DFT results

cadmium zinc oxide Cd5ZnO6 [P31m, No. 157] by DFT-r2SCAN -> heat of formation -1.3 eV per atom
scandium indium tantalum oxide Sc15InTa16O64 [C2, No. 5] by DFT-r2SCAN -> volumetric mass density 6.98 g/cm^3, signed distance to the hull of all other phases (positive above) 1 meV per atom, cohesive energy of the solid 7.30 eV per atom